Simulation summary

CaLa4Y (P4/mmm); DFT (r2SCAN); elastic constant (C11) 51.1 GPa; elastic constant (C12) 1.2 GPa; elastic constant (C13) 18.7 GPa; elastic constant (C33) 34.0 GPa; elastic constant (C44) 22.2 GPa; elastic constant (C66) 8.0 GPa
Y4MgRh intermetallic (F-43m); DFT (r2SCAN); elastic constant (C11) 86.3 GPa; elastic constant (C12) 38.7 GPa; elastic constant (C44) 23.0 GPa
Ti6V2Mo intermetallic (P-1); DFT (r2SCAN); elastic constant (C44) 39.0 GPa; elastic constant (C55) 48.3 GPa; elastic constant (C66) 45.3 GPa; elastic constant (C14) -6.4 GPa; elastic constant (C15) -2.8 GPa; elastic constant (C16) -3.5 GPa
BaAu2Zn3 (C2/m); DFT (r2SCAN); elastic constant (C44) 11.3 GPa; elastic constant (C55) 24.7 GPa; elastic constant (C66) 16.5 GPa; elastic constant (C15) -7.0 GPa; elastic constant (C25) -1.3 GPa; elastic constant (C35) 12.1 GPa
UCoGe (uranium cobalt germanide) (P6_3/mmc); DFT (r2SCAN); elastic constant (C11) 185 GPa; elastic constant (C12) 93.6 GPa; elastic constant (C13) 76.3 GPa; elastic constant (C33) 132 GPa; elastic constant (C44) 67.2 GPa
GaPTeSe3 (P1); r²SCAN+rVV10; elastic constant (C45) 0.3 GPa; elastic constant (C46) 3.2 GPa; elastic constant (C56) 0.8 GPa
C2H9GaN2 (Cc); r²SCAN+rVV10; elastic constant (C44) 3.6 GPa; elastic constant (C55) 2.8 GPa; elastic constant (C66) 7.8 GPa; elastic constant (C15) 0.1 GPa; elastic constant (C25) 0.4 GPa; elastic constant (C35) 0.0 GPa
In2ZnPdRh2Zr3 (Amm2); DFT (r2SCAN); elastic constant (C44) 48.2 GPa; elastic constant (C55) 70.5 GPa; elastic constant (C66) 64.9 GPa